Computed values

Compound & System & Functional & Remark & Result \\
\hline
amorphous SiO$_2$ surface with an F coverage of 4.1 nm⁻² & ligand transfer F* + Hhfac → hfac* + HF, which hands hfac to a top Si atom (originally bonded to 3 O and 1 F), lateral cell area of 1.45 nm² & transition-state theory on r2SCAN+rVV10 & this method missed its lab check on barriers; a lower path may exist; one patch of a glass that a learned potential made & base-10 logarithm of the forward rate per unoccupied site in s⁻¹, from the gas at 1 Torr, 150 °C -10.9; base-10 logarithm of the forward rate per unoccupied site in s⁻¹, from the gas at 1 Torr, 250 °C -9.0; base-10 logarithm of the forward rate per unoccupied site in s⁻¹, from the gas at 1 Torr, 350 °C -7.6; log10(k/s⁻¹) from the adsorbed state at 150 °C -5.5; log10(k/s⁻¹) from the adsorbed state at 250 °C -2.2; log10(k/s⁻¹) from the adsorbed state at 350 °C 0.0 \\
bare W(110) & N atom (in C8H24N4Ta; bonded to 2 C and Ta, and to W of the surface; one of 3 alike) of reacted Ta(NMe2)5 (split into C8H24N4Ta (on W) and C2H6N (on W)), coverage 0.88 per nm² & PBEsol ΔSCF on r2SCAN+rVV10 geometries & not checked against measurements; other products may be lower & N 1s core-level shift with respect to the mean of the nonequivalent N sites bound to 2 C and Ta in gaseous PDMAT after adding the adsorbate-free surface's work function 0.66 eV \\